Simulation summary

DFT (LDA) run on Sn7Ge in P-43m, Ga substituting for Ge, 1 in 4 (remark: doubtful) finished: density of states N(E) averaged over approximately E_F ± 0.4 eV = 0.122 states/eV per atom
DFT-PBEsol run on TaW intermetallic in Cmmm, No. 65 finished: density of states N(E) averaged over approximately E_F ± 0.4 eV = 0.700 states/eV per atom
DFT (r2SCAN) run on cubic Laves phase HfFe2, point defect O_i[0], cell size N_atoms = 24 finished: density of states N(E) averaged over approximately E_F ± 0.4 eV = 0.485 states/eV per atom, DOS spin polarization near E_F = -8.87 %, M_tot per cell = 29.71 μ_B, highest spin moment of any atom = 2.485 μ_B
DFT-PBE run on La3Co4Sn13 intermetallic in Pm-3n, No. 223, point defect Sn_Co[0], cell size N_atoms = 40 finished: density of states N(E) averaged over approximately E_F ± 0.4 eV = 0.446 states/eV per atom